## tetragonal CrTa4Si3 (#140)
r²SCAN results
mass per unit volume: 11.83 g/cm3
formation energy with respect to competing phases: -1 meV per atom
E_coh: 6.75 eV atom⁻¹
DOS at E_F: 0.27 per eV per atom

## trigonal TaTiC (#156)
r²SCAN results
mass per unit volume: 9.93 g/cm3
E_coh: 7.44 eV atom⁻¹
DOS at E_F: 0.659 per eV per atom

## monoclinic Pt4Ge5 (#11)
r²SCAN results
mass per unit volume: 12.10 g/cm3
formation energy with respect to competing phases: 37 meV per atom
E_coh: 5.08 eV atom⁻¹
DOS at E_F: 0.30 per eV per atom

## cubic SnSr3N (#221)
r²SCAN+rVV10 results
mass per unit volume: 4.64 g/cm3
E_coh: 3.64 eV atom⁻¹
DOS at E_F: 0.757 per eV per atom

## TcPd5 (C2/m)
r²SCAN results
mass per unit volume: 11.72 g/cm3
formation energy with respect to competing phases: 75 meV per atom
E_coh: 4.42 eV atom⁻¹
DOS at E_F: 0.90 per eV per atom

## monoclinic InPt3As5 (#14)
r²SCAN+rVV10 results
mass per unit volume: 10.62 g/cm3
formation energy with respect to competing phases: 82 meV per atom
E_coh: 4.55 eV atom⁻¹
DOS at E_F: 0.12 per eV per atom

## monoclinic PdNi3Sb3 (#11)
r²SCAN+rVV10 results
mass per unit volume: 9.06 g/cm3
formation energy with respect to competing phases: 97 meV per atom
E_coh: 4.14 eV atom⁻¹
DOS at E_F: 0.45 per eV per atom

## cubic AlCo2Sc3 (#227)
r²SCAN results
mass per unit volume: 4.57 g/cm3
formation energy with respect to competing phases: 96 meV per atom
E_coh: 4.48 eV atom⁻¹
DOS at E_F: 0.79 per eV per atom

## orthorhombic In9B (#59)
r²SCAN results
mass per unit volume: 7.07 g/cm3
E_coh: 2.73 eV atom⁻¹
DOS at E_F: 0.38 per eV per atom

## tetragonal MnHfSiH (#129)
r²SCAN results
mass per unit volume: 9.23 g/cm3
formation energy with respect to competing phases: -2 meV per atom
E_coh: 4.71 eV atom⁻¹
DOS at E_F: 0.27 per eV per atom

## cubic KSrGeNbO6 (#216)
r²SCAN results
mass per unit volume: 5.47 g/cm3
formation energy with respect to competing phases: 40 meV per atom
E_coh: 5.61 eV atom⁻¹

## ScSbSe2 (C2/m)
r²SCAN+rVV10 results
mass per unit volume: 4.95 g/cm3
formation energy with respect to competing phases: 71 meV per atom
E_coh: 4.33 eV atom⁻¹

## layered perovskite MoSr2O4
r²SCAN+rVV10 results
mass per unit volume: 5.66 g/cm3
formation energy with respect to competing phases: -6 meV per atom
E_coh: 5.85 eV atom⁻¹
DOS at E_F: 0.14 per eV per atom

## monoclinic GaMg2LaO5 (#14)
r²SCAN results
mass per unit volume: 5.61 g/cm3
formation energy with respect to competing phases: 134 meV per atom
E_coh: 5.55 eV atom⁻¹

## Zn4PF5 (P-4m2)
r²SCAN+rVV10 results
mass per unit volume: 4.62 g/cm3
formation energy with respect to competing phases: 48 meV per atom
E_coh: 3.45 eV atom⁻¹

## monoclinic MoAu2PtO6 (#13)
r²SCAN results
mass per unit volume: 8.63 g/cm3
formation energy with respect to competing phases: 66 meV per atom
E_coh: 4.49 eV atom⁻¹

## monoclinic RhYLa2O6 (#4)
r²SCAN results
mass per unit volume: 6.79 g/cm3
formation energy with respect to competing phases: 32 meV per atom
E_coh: 6.50 eV atom⁻¹

## Zr2Mn3Be14 (R-3m), no spin
r²SCAN results
mass per unit volume: 4.07 g/cm3
E_coh: 3.95 eV atom⁻¹
DOS at E_F: 0.507 per eV per atom

## pyrochlore yttrium hafnate
r²SCAN results
mass per unit volume: 7.51 g/cm3
formation energy with respect to competing phases: 34 meV per atom
E_coh: 7.55 eV atom⁻¹

## rock-salt BaSe (Fm-3m), no spin
r²SCAN results
mass per unit volume: 4.89 g/cm3
E_coh: 4.67 eV atom⁻¹
measured: BaSe (Fm-3m): cohesive energy 186 kcal/mol (six-coordinate structure); BaSe (cubic, Fm-3m): density 5.02 g/cm³ (298 K)

## columbite magnesium niobate, no spin
r²SCAN results
mass per unit volume: 4.91 g/cm3
E_coh: 6.46 eV atom⁻¹
measured: MgNb2O6 (magnocolumbite, Pbcn): density 4.99 g/cm³

## cubic NiMnGe (#216)
r²SCAN results
mass per unit volume: 7.12 g/cm3
formation energy with respect to competing phases: 87 meV per atom
E_coh: 4.17 eV atom⁻¹
DOS at E_F: 0.49 per eV per atom

## tetragonal CaBeC2O6 (#113)
r²SCAN results
mass per unit volume: 2.12 g/cm3
formation energy with respect to competing phases: 83 meV per atom
E_coh: 5.96 eV atom⁻¹

## tetragonal VTaTi2N6 (#99)
GGA-PBEsol results
mass per unit volume: 4.85 g/cm3

## GaRuO3 (P21/c)
r²SCAN results
mass per unit volume: 7.21 g/cm3
formation energy with respect to competing phases: 95 meV per atom
E_coh: 5.02 eV atom⁻¹
DOS at E_F: 0.16 per eV per atom

## monoclinic Nb2TiSrN5 (#11)
r²SCAN results
mass per unit volume: 5.45 g/cm3
formation energy with respect to competing phases: -28 meV per atom
E_coh: 6.19 eV atom⁻¹
DOS at E_F: 0.10 per eV per atom

## monoclinic In14Mg4Sb17 (#8)
r²SCAN results
mass per unit volume: 5.22 g/cm3
formation energy with respect to competing phases: 27 meV per atom
E_coh: 2.65 eV atom⁻¹
DOS at E_F: 0.19 per eV per atom

## Ta2Bi2O (P1)
r²SCAN+rVV10 results
mass per unit volume: 11.41 g/cm3
formation energy with respect to competing phases: 79 meV per atom
E_coh: 5.74 eV atom⁻¹
DOS at E_F: 0.46 per eV per atom

## Mn3RuGaSb5 (R3m)
r²SCAN+rVV10 results
mass per unit volume: 6.95 g/cm3
formation energy with respect to competing phases: 121 meV per atom
E_coh: 3.55 eV atom⁻¹
DOS at E_F: 0.40 per eV per atom

## Zn4CO (P1)
r²SCAN results
mass per unit volume: 6.05 g/cm3
formation energy with respect to competing phases: 86 meV per atom
E_coh: 3.18 eV atom⁻¹
DOS at E_F: 0.11 per eV per atom

## orthorhombic WTaO4 (#31)
r²SCAN+U results
mass per unit volume: 9.91 g/cm3
DOS at E_F: 0.121 per eV per atom

## orthorhombic Mo2BaO6 (#63)
r²SCAN results
mass per unit volume: 5.63 g/cm3
formation energy with respect to competing phases: 69 meV per atom
E_coh: 5.85 eV atom⁻¹
DOS at E_F: 0.32 per eV per atom